DFT results

| Formula | Symmetry | Case | Method | Remark | Result |
|---|---|---|---|---|---|
| trigonal Al₄In₂N₅P | P3m1 | - | r2SCAN | - | volume per atom 13 A^3/atom |
| orthorhombic Ni₆Pd₅Pt | Pmm2 | - | PBEsol | doubtful | net magnetization 0.5 μB per atom |
| Na2Zn2GeSn | P-6m2 | - | PBEsol+SOC | - | volume per atom 20 A^3/atom |
| C14H24Ge2 | C2/m | at 1 GPa | HSE06+D3 | - | distance from hydrogen to the furthest atom in its first coordination sphere 1.090 angstrom; dilatation ΔV/V -7.667 % |